| Formula | Symmetry | System | Method | Remark | Result |
|---|---|---|---|---|---|
| bilayer of H-WSeTe (Se-W-Te from the bottom) on H-WSeTe (Te-W-Se from the bottom) in AbA BcB stacking | - | sites lettered from the bottom, anions in capitals | HSE06 on r2SCAN+rVV10 geometries | not checked against measurements | zone-center VBM energy with the top-side vacuum level set to zero -4.473 eV; layer-resolved VBM weight (layer 1, numbered bottom to top) 48 %; layer-resolved VBM weight (layer 2, numbered bottom to top) 52 %; E_CBM at K w.r.t. the vacuum above the top surface -3.165 eV; share of the CBM partial charge density in layer 1 from the bottom 100 %; share of the CBM partial charge density in layer 2 from the bottom 0.00 % |
| zero-bias junction of FE Hf0.5Zr0.5O2(001) (Pca2_1) with Ti-terminated TiN(111) on both sides | - | 8 cation planes thick, ordered alloy, rock-salt TiN strained to fit the film, single domain, polarization counted from cubic fluorite, with Al in place of all the outermost cations and 1/2 O removed for each outermost cation at its top interface | LDA on r2SCAN+rVV10 geometries | not checked against measurements; an interface reacted | Δ[(φn,top + φn,bottom)/2] between polarization states (up − down) -0.22 eV; Eup − E_down per unit area -0.43 J m-2 |
| Cu | Fm-3m | cleavage through a sheet of Ag on Cu sites in the (111) plane, 18.09 Ag per nm² or 1 per primitive cell of the plane, neutral cell, cut between atomic planes 2.06 Å apart | r2SCAN | not checked against measurements | relaxed cleavage energy (sum over both faces) 2.11 J m-2 |
| bare Ti(0001) surface | - | Cl atom (in Cl4Mo; bonded to Mo, and to 2 Ti of the surface) of the adsorbed product of the step MoCl5 → MoCl4* + Cl*, coverage 0.84 per nm² | RPBE ΔSCF on r2SCAN+rVV10 geometries | not checked against measurements; the product may have lower forms | Cl 2p3/2 binding energy shift relative to Cl bonded to H in gas-phase HCl (work function of the adsorbate-free surface added) -3.36 eV |
| Si(100)-p(2×2) (clean, buckled dimers) | - | band of the Hf-Cl stretch of Cl bonded to Hf (mixed with the motion of the slab's own bonds; the lower in wavenumber of 2 such; 2 modes per cell) at the reacting site before the step HfCl3* → HfCl2* + Cl* (earlier: HfCl4 dissociates at its bond to Cl), 1.2 nm² cell | PBEsol | less sure, as it couples to atoms that were held | intensity-weighted ⟨ν̃_harm⟩ 330 cm⁻¹ |
| bare TiN (100) substrate | - | F atom (bonded to Ti of the surface) of reacted CF (split into C (on N and Ti) and F (on Ti)), coverage 0.86 per nm² | r2SCAN+rVV10 | other products may be lower | d(F–Ti_surf) 1.81 Å; Δz above the uppermost heavy atom of the adsorbate-free surface 2.0 Å |
| gas-phase dissociative electron attachment e⁻ + AuCl(PMe3) → Au(PMe3) + Cl⁻ | - | - | CCSD(T)//ωB97X-D3(BJ) | not checked against measurements | reaction threshold energy from thermochemistry at 0 K 1.09 eV |
| CoSi | No. 198 | P on Si's site near Si on Co's site | RPBE + defect scattering theory | not checked against measurements; only the initial slope, as a whole at.% may add far less; another form has nearly the same energy; may not be converged with the cell's size | specific residual resistivity (dilute limit) 3190 μΩ cm per at.% |
| gas-phase dissociative electron attachment e⁻ + SiCl3(hfac) → SiCl2(hfac)⁻ + Cl | - | hfac: hexafluoroacetylacetonato | ωB97M-V//ωB97X-D3(BJ) | not checked against measurements | reaction threshold energy from thermochemistry at 0 K 0.24 eV |
| pristine Mo(110) | - | band of the rock of CH3 bonded to C (4 modes per cell) at the reacting site after the step Ru(dmbd)(CO)3 → Ru(dmbd)(CO)2* + CO* (dmbd = 2,3-dimethylbutadiene), 1.1 nm² cell | r2SCAN+rVV10 | such values missed their lab check in r2SCAN+rVV10; the product may have lower forms | intensity-weighted ⟨ν̃_harm⟩ 1027 cm⁻¹; harmonic frequency with H replaced by D 845 cm⁻¹ |
| H-transfer step from adsorbed Ni(CH2CHCH2) to the Ni(111) surface, Ni(CH2CHCH2)* → Ni(CH2CHCH)* + H* | - | - | r2SCAN+rVV10//rev-vdW-DF2 | the same calculation in rev-vdW-DF2 missed its lab check | forward activation barrier from the adsorbed reactant 0.50 eV |
| the reaction SiH(CH3)3* → Si(CH3)3* + H* on Ru(0001) precovered with 1.3 hfac per nm² | - | 1.59 nm² cell, hfac: hexafluoroacetylacetonate | RPBE//rev-vdW-DF2 | no saddle was found on the path; the clean surface's value is doubtful; the clean surface's cell may differ in width; the top lies below the separated reactants or products | E_top − E_top(clean surface) for the proposed reaction path, both vs. gas phase -0.27 eV |
| rock salt GaN with Cr on 4.17% of the cation sites | - | stress-free, one quasi-random Ga46Cr2N48 cell | r2SCAN+rVV10 | - | cell volume normalized per cation site 18.63 Å^3; total spin magnetic moment per cell, from a ferromagnetic starting configuration 6 μB |
| the reaction Mo(NH3)(CO)6* → Mo(CO)6* + NH3* on Mo/N-terminated β-Mo2N(001) | - | - | harmonic transition-state theory on rev-vdW-DF2 | this method missed its lab check on barriers; the program warned about an electronic state; only an estimate, as no saddle converged | log10 of the reverse reaction rate per site in s⁻¹ at unit coverages and 300 °C -8.8 |
| In-Ga-Zn oxide (amorphous, 3:1:2 metal atomic ratio) | - | In atom (bonded to 6 O; 3.96 Å from the defect) at interstitial H (charge -1; as H on metal; nearest metals Zn at 1.7 Å, In at 1.9 Å, In at 2.2 Å, In at 2.8 Å and In at 3.2 Å) | r2SCAN | such values missed their lab check, which had only other elements; a learned potential made the glass; usually not the lowest form at this charge; the sign means little, as η is near 1 | ¹¹⁵In C_Q 131 MHz; ηQ 0.92 |
| wurtzite ZnO with 4 Be for Zn in 16 formula units | - | one quasi-random cell, stress-free | LDA | not checked against measurements; the rock-salt cell is probably only metastable; the rock-salt cell is far from its ideal form; functionals give different forms of the rock-salt cell; the wurtzite cell's phonons weren't tested | energy relative to rock salt -318.6 meV per formula unit |
| zinc blende AlN doped with 25% Dy on the cation sites | - | stress-free, one quasi-random Al36Dy12N48 cell | HSE06 on r2SCAN+rVV10 geometries | not checked against measurements; 4f levels left out | valence-band-edge shift from the wurtzite phase, referenced to the anions -0.09 eV; conduction band minimum relative to that of the wurtzite phase, anion-aligned -0.28 eV |
| alpha-cristobalite SiO2 (101) surface carrying 4.9 × 10¹⁴ single silanols/cm² | - | band of the O-H stretch of weakly hydrogen-bonded OH bonded to Al and Si (one mode per cell) at the reacting site before the step Al-O-H* + HfCl4 → Al-O-HfCl3* + HCl (earlier: AlMe3 monomer binds at O-H and loses Me as CH4, then H2O replaces the grafted group's Me with OH, releasing CH4 (twice)), 1.6 nm² cell | PBEsol | not checked against measurements; rough, from few k-points | IIR per cell (in-plane, x + y) 850 km/mol |
| hydroxylated β-phase Ga2O3(010) surface, with terminal and bridging OH densities of 5.8 and 5.8 nm⁻² | - | reaction O-H* + SiH3(NiPr2) → O-SiH3* + HNiPr2 (first ligand exchange), 1.37 nm² cell | transition-state theory on rev-vdW-DF2//r2SCAN+rVV10 | r2SCAN+rVV10 missed its lab check on barriers; other bonds change too | log10(kf/s⁻¹) at 100 °C starting from the adsorbed pre-reaction complex 6.4; log10(kf/s⁻¹) at 200 °C starting from the adsorbed pre-reaction complex 7.5; log10(kf/s⁻¹) at 300 °C starting from the adsorbed pre-reaction complex 8.1; log10(kf/s⁻¹) at 400 °C starting from the adsorbed pre-reaction complex 8.6 |
| zircon-type HfSiO4 | - | Al at the Si position adjacent to F at the O position (Al_Si–F_O), charge +1, spin 1/2, about C1 symmetry, nucleus: O with 1 Si at 1.63 Å and 2 Hf at 2.11 to 2.32 Å, 2.79 Å from the atom with the most spin | r2SCAN on HSE06 geometries | - | nuclear quadrupole coupling constant of ¹⁷O 2.57 MHz; spin-up minus spin-down electron count in the atom's Voronoi cell 0.046 electrons |
| gas-phase protolysis Ru(MeCp)2 + HI → Ru(MeCp)I + MeCpH | - | MeCpH: 1-methylcyclopentadiene | ωB97M-V//ωB97X-D3(BJ) | this method missed its lab check on activation energies; the saddle lies below the separated products | enthalpy barrier at 298 K with respect to the free reactants on the singlet potential energy surface 107.8 kJ mol⁻¹ |
| AuAl2 | No. 225 | Br at an interstitial site (Br_i), under 1 bar of Br2, if no compound forms | PBEsol on rescaled r2SCAN geometries | not checked against measurements; the lowest interstitial has a host atom off its site, which may take a high barrier to reach; in the undisturbed crystal it would dissolve less, bind to vacancies much more strongly and perhaps move faster | log₁₀ solubility of Br (Br/host atomic ratio) at 100 °C -41.6; log₁₀ solubility of Br (Br/host atomic ratio) at 400 °C -24.7; log₁₀ solubility of Br (Br/host atomic ratio) at 800 °C -16.9 |
| reaction HBr* → Br* + H* on Mo/Si-terminated tetragonal MoSi2(110) | - | - | r2SCAN+rVV10//rev-vdW-DF2 | the same calculation in rev-vdW-DF2 missed its lab check; the saddle is mainly another motion than the bond's breaking | forward activation barrier from the adsorbed reactant 0.06 eV; apparent activation barrier, referenced to the gas-phase reactant -0.57 eV |
| anatase TiO2 | I41/amd | Mn on Ti's site, charge -1, spin 2, about D2d symmetry, nucleus: Mn with 6 O at 1.90 to 2.02 Å, part of the defect and with the most spin | PBEsol on HSE06 geometries | - | spin-up minus spin-down electron count in the atom's Voronoi cell 3.464 electrons |
| Al(Me-amd)(C2H5)2 surface species on Al/Co-terminated CoAl(110) | - | Me-amd: N,N'-dimethylacetamidinate | detailed balance with unit sticking on optB88-vdW//rev-vdW-DF2 | the same calculation in rev-vdW-DF2 missed its lab check on binding energies | log10 of the desorption rate constant in s⁻¹ at 200 °C 0.8 |
| HfO2 (polar orthorhombic Pca2₁) doped with Be on 3.12% of the cation sublattice and charge-balanced by vacancies on 1.56% of O sites | - | clamped to the polar phase's (111) plane at 0% biaxial strain, in its own lowest orientation, one quasi-random Hf31BeO63 cell | r2SCAN+rVV10 | - | average QTAIM atomic charge of Be 1.76 e; average QTAIM atomic charge of Hf 2.73 e; average QTAIM atomic charge of O -1.37 e |
| pristine (001) facet of monoclinic-phase ZrO2 | - | ordered monolayer of the sulfonic acid C8H18O3S (R-SO3H → RSO3* + H*, R = octyl, H* on a surface anion), 3.73 molecules per nm², 1 per cell | rev-vdW-DF2 | this kind of calculation missed its lab check; such tilts were far too large | chain tilt angle from the surface normal 48 ° |
| (100)-oriented freestanding β-Ga2O3 (C2/m) film 6 cation layers thick | - | indexed on a 12.2 × 3.0 × 5.8 Å cell, 2×1 cell, bare, doped with 1 Mg for Ga and 1 interstitial H per 35 Å² cell, dopants in the outermost cation layer | PBEsol on r2SCAN+rVV10 geometries | not checked against measurements | solution energy (taking up rock-salt MgO and H2O and giving off β-Ga2O3) -0.456 eV per Mg; change in vacuum-level discontinuity on dopant incorporation (surface near the dopants minus remote surface) -1.13 eV |
| AlN(10-10) slab with each top Al terminated by a single NH2 and each top N by a single H | - | surface N atom (bonded to 3 Al, and to Al of the adsorbate; 1.7 Å below the adsorbate-free surface's top heavy atom) beside the adsorbed product of the step N-AlMe2* + N2H4 → N-AlMe(NHNH2)* + CH4 (earlier: AlMe3 monomer binds at N-H and loses Me as CH4), coverage 1.08 per nm² | r2SCAN+rVV10 | the product may have lower forms | d_min(N–Al) 1.88 Å; longest N-Al bond distance 1.90 Å; N–Al bond length to the adsorbate 1.92 Å |
| heavily oxygen-doped 4H-SiC (P6_3mc) with 1.56% silicon-site substitution (7.6×10²⁰ cm⁻³) | - | periodic array of neutral dopants, site beside 4 C (hexagonal), at the undoped r2SCAN lattice, site symmetry m, no spin-orbit coupling | LAK on r2SCAN geometries | not checked against measurements; another form is close in energy, and other methods may prefer it | minority-spin energy shift of the lowest split CBM component (doped minus undoped) -0.013 eV; spectral weight of the lowest component of the split conduction band minimum in the minority-spin channel 26 %; doping-induced shift of the second-lowest level of the split conduction band edge (minority spin) 0.076 eV; minority-spin spectral weight of the second-lowest level of the split conduction band edge 54 % |
| anatase TiO2:Dy,F (1 Dy replacing Ti, 1 F replacing O, 16-formula-unit cell) | - | lowest arrangement found, stress-free, space group Pm, the ideal anatase cell's axes a ≤ b, single domain at 0 K and fixed strain | PBEsol | the same calculation in r2SCAN+rVV10 missed its lab check; functionals give different space groups; the cell is polar, so this may be a frozen ferroelectric's response | directionally averaged static relative permittivity εr 50.9; static κ along the a axis 55.3; zero-frequency dielectric constant for E ∥ b 69.4; static relative permittivity along the c axis 27.9 |
| In-Ga-Zn oxide (amorphous, 1:2:1 metal atomic ratio) | - | O atom (bonded to 2 Ga and 1 Zn; 3.28 Å from the defect) at an O vacancy with one H 3.3 Å away (charge -1; as H on metal; the missing O was bonded to 2 Ga and 1 Zn; the metals nearest to the vacant site are In at 1.5 Å, Ga at 1.8 Å, Zn at 2.1 Å, In at 3.2 Å and Ga at 3.3 Å) | LAK on r2SCAN geometries | such values missed their lab check; a learned potential made the glass; metals trap two of the electrons, and in HSE06 such forms are almost never as stable as charge +1 | C_Q(¹⁷O) 5.25 MHz |